Calculated properties

compound  symmetry  case  functional  remark  result
In<sub>3</sub>Se<sub>2</sub>S<sub>2</sub>  R3m  neutral indium self-interstitial, 28-atom cell, from the pure elements  r²SCAN+rVV10  -  energy of formation -0.37 eV
MgInAl  P4/nmm  (100) surface, 9.3 Å film  PBEsol  doubtful  density of states N(E) averaged over approximately E<sub>F</sub> ± 0.2 eV 0.456 states/eV per atom
Zr<sub>3</sub>TiRh<sub>4</sub>  P4/mmm  -  r²SCAN+SOC  -  density of states N(E) averaged over approximately E<sub>F</sub> ± 0.2 eV 1.026 states/eV per atom
InSn<sub>2</sub>Te<sub>3</sub>  P-3m1  -  PBEsol  -  volume 30.4 Å3/atom
BaRh2B2  I4/mmm  (101) surface, 3.7 Å film  HISS+SOC  doubtful  density of states N(E) averaged over approximately E<sub>F</sub> ± 0.2 eV 0.509 states/eV per atom
CaMg<sub>2</sub>CdTe<sub>4</sub>  I4/mmm  -  rMS-RPBEl  -  ΔH<sub>f</sub> -0.87 eV per atom
Sc<sub>2</sub>STe<sub>2</sub>  Cm  -  HSE06  -  calculated electronic band gap 0.67 eV
Mg<sub>4</sub>CdZnO<sub>6</sub>  C2/m  -  GW (G0W0@r²SCAN)  -  calculated widest band gap in the vicinity of the Fermi level 4.646 eV; calculated energy of the lowest unoccupied state relative to the highest occupied state 4.646 eV
(100) Pb<sub>2</sub>CdSSe<sub>2</sub> surface  Imm2  10.3 Å film  HSE06  -  calculated electronic band gap 0.00 eV
MoO3  P1  neutral Mo vacancy (site 3 of 4), 32-atom cell, Mo-rich  HSE06  doubtful: it includes the strain energy of another functional's geometry  energy of formation 11.83 eV
(110) Ag<sub>4</sub>SbSe<sub>4</sub> surface  C2/m  11.0 Å film  LDA  -  density of states N(E) averaged over approximately E<sub>F</sub> ± 0.2 eV 0.315 states/eV per atom
TiTaCo2Ni4  Pmm2  -  BEEF-vdW  -  density of states N(E) averaged over approximately E<sub>F</sub> ± 0.4 eV 0.905 states/eV per atom; electron spin polarization in an energy window around E<sub>F</sub> -37.76 %; highest spin magnetic moment among all atomic sites 1.133 μ_B